Simulation summary

formula & system & method & remark & ⁶⁷Zn C_Q [MHz] \\
\hline
low-density amorphous structure of InGaZnO$_4$ at 4.75 grams per cubic centimetre & Zn atom (bonded to 4 O at 1.94 to 2.04 Å), quenched structure 7, no defects & HSE06 on r²SCAN geometries & such values missed their lab check; a learned potential made the glass & 16.2 \\